Simulation summary

compound  space group  measured  method  result
magnesium orthovanadate  R-3m, No. 166  Mg3V2O8 (orthorhombic, Cmce): density = 3.473 g/cm³ (calculated from unit cell, X-ray)  r²SCAN  density ρ 3.53 g/cm^3; energy above the convex hull of competing phases 19 meV/atom; E_coh per atom 5.68 eV per atom
Ni7SnP2  I4/mmm  -  r²SCAN  density ρ 8.17 g/cm^3; energy above the convex hull of competing phases 6 meV/atom; E_coh per atom 4.67 eV per atom; Fermi-level density of states 0.58 per eV per atom